Calculated properties

[HSE06 on r2SCAN geometries] a-InGaZnO4, O atom (bonded to 3 In and 1 Zn; 2.78 Å from the defect) at an O vacancy holding one H (charge -1; as H on metal; the missing O was bonded to 3 In and 1 Ga; nearest metals Ga at 1.5 Å, Zn at 1.9 Å, Ga at 2.2 Å, Zn at 3.2 Å and Ga at 3.3 Å) (remark: such values missed their lab check; a learned potential made the glass; metals trap two of the electrons, and in HSE06 such forms are almost never as stable as charge +1): C_Q(¹⁷O) = 1.65 MHz
[HSE06 on r2SCAN geometries] amorphous phase of In-Ga-Zn-O with 3:1:2 cation stoichiometry, O atom (bonded to 1 Ga and 3 Zn; 3.32 Å from the defect) at an O vacancy (charge 0; the missing O was bonded to 1 In, 1 Ga and 2 Zn; nearest metals In at 1.4 Å, Zn at 1.8 Å, Zn at 2.6 Å, Ga at 3.0 Å and Ga at 3.6 Å) (remark: such values missed their lab check; a learned potential made the glass): C_Q(¹⁷O) = -2.57 MHz